Computed values

| Crystal | Case | Method | Remark | Result |
|---|---|---|---|---|
| F-terminated monoclinic HfO2(001) (7.6 bridging F/nm²) | surface Hf atom (bonded to 4 O and 2 F, and to C of the adsorbate; 1.1 Å below the adsorbate-free surface's top heavy atom) beside intact adsorbed CO, coverage 0.95 × 10¹⁴ cm⁻² | PBEsol ΔSCF on r²SCAN+rVV10 geometries | its lab check passed, but had no case like this; one of several forms of this termination; the surface is metastable, as it has a lower form; less sure for a transition metal in a compound | Hf 4f7/2 chemical shift referenced to the substrate's own Hf 4f7/2 line 0.16 eV |
| amorphous InGaZnO4 surface at a coverage of 6.9 OH per nm² | Hf atom (bonded to 4 N, and to O of the surface) of intact adsorbed Hf(NEtMe)4, coverage 0.43 × 10¹⁴ cm⁻² | PBEsol ΔSCF on r²SCAN+rVV10 geometries | not checked against measurements; one small patch, and a learned potential made the glass; the surface is metastable, as it has a lower form; at best metastable, as a reacted form is lower; less sure for a transition metal in a compound | hafnium 4f7/2 photoemission binding-energy shift ΔEb, referenced to Hf bound to 4 N in tetrakis(ethylmethylamino)hafnium gas -0.01 eV |
| bare silicon (111) in the adatom and rest-atom (2×2) reconstruction | Hf atom (bonded to 4 Cl, and to Si of the surface) of intact adsorbed HfCl4, coverage 0.65 × 10¹⁴ cm⁻² | PBEsol ΔSCF on r²SCAN+rVV10 geometries | not checked against measurements; the real surface's full reconstruction is left out; partly dissociated, with a bond stretched by over 18%; at best metastable, as a reacted form is lower; less sure, as electrons probably drifted into a level that the hole pulls down; less sure for a transition metal in a compound | Hf 4f7/2 binding energy shift relative to Hf bonded to 4 Cl in gas-phase HfCl4 -2.53 eV |
| hydroxylated α-Al2O3(0001), with 5.1 terminal OH and 5.1 bridging OH per nm² | Hf atom (bonded to 4 Cl, and to 2 O of the surface) of intact adsorbed HfCl4, coverage 0.73 per nm² | PBEsol ΔSCF on r²SCAN+rVV10 geometries | not checked against measurements; a bond of the surface opens; less sure for a transition metal in a compound | Hf 4f7/2 binding energy shift relative to Hf bonded to 4 Cl in gas-phase HfCl4 -0.78 eV |
| clean Co(0001) surface | Hf atom (bonded to 4 F, and to 2 Co of the surface) of intact adsorbed HfF4, coverage 1.19 × 10¹⁴ cm⁻² | RPBE ΔSCF on r²SCAN+rVV10 geometries | not checked against measurements; less sure for a transition metal in a compound | XPS chemical shift of Hf 4f7/2 vs. Hf bonded to 4 F in HfF4(g) (adsorbate-free surface work function added) -3.80 eV |
| bare GaN(10-10) | Hf atom (bonded to 4 Cl, and to 2 N of the surface) of intact adsorbed HfCl4, coverage 1.01 per nm² | HSE06 ΔSCF on r²SCAN+rVV10 geometries | not checked against measurements; less sure, as electrons probably drifted into a level that the hole pulls down; less sure for a transition metal in a compound | Hf 4f7/2 binding energy shift relative to Hf bonded to 4 Cl in gas-phase HfCl4 -1.99 eV |
| Si0.5Ge0.5(100) with all dimers as OH–Si–Ge–H, alternating in orientation along the row | Hf atom (bonded to 4 Cl, and to O of the surface) of intact adsorbed HfCl4, coverage 0.82 × 10¹⁴ cm⁻² | HSE06 ΔSCF on r²SCAN+rVV10 geometries | not checked against measurements; one random arrangement of the alloy; less sure, as electrons probably drifted into a level that the hole pulls down; less sure for a transition metal in a compound | Hf 4f7/2 binding energy shift relative to Hf bonded to 4 Cl in gas-phase HfCl4 -1.99 eV |
| hydroxylated (001) face of monoclinic-phase ZrO2 bearing 7.5 bridging OH groups per square nanometer | Hf atom (in Cl2HHfO; bonded to O and 2 Cl, and to 3 O of the surface) of the adsorbed product of the step O-HfCl3* + H2O → O-HfCl2(OH)* + HCl (earlier: HfCl4 binds at O-H and loses Cl as HCl), coverage 0.93 × 10¹⁴ cm⁻² | r²SCAN ΔSCF on r²SCAN+rVV10 geometries | not checked against measurements; the product may have lower forms; less sure for a transition metal in a compound | Hf 4f7/2 binding energy shift relative to Hf bonded to 4 Cl in gas-phase HfCl4 -2.51 eV; Hf 4f7/2 XPS shift due to initial-state effects, relative to Hf with 4 bonded Cl neighbors in HfCl4 vapor -1.44 eV; core-hole screening part of the Hf 4f7/2 CLS relative to Hf coordinated to 4 Cl in an isolated HfCl4 molecule -1.07 eV |
| β-Si3N4(0001) surface with 6.0 NH2 and 6.0 NH groups per nm² | Hf atom (in Cl3H5HfN3Ti; bonded to 3 N, and to 3 N of the surface) of the adsorbed product of the step Hf-N-H* + TiCl4 → Hf-N-TiCl3* + HCl (earlier: HfCl4 binds at N-H and loses Cl as HCl, then NH3 replaces the grafted group's Cl with NH2, releasing HCl (three times)), coverage 0.67 × 10¹⁴ cm⁻² | HSE06 ΔSCF on r²SCAN+rVV10 geometries | not checked against measurements; the product may have lower forms; less sure for a transition metal in a compound | Hf 4f7/2 binding energy shift relative to Hf bonded to 4 Cl in gas-phase HfCl4 -4.76 eV |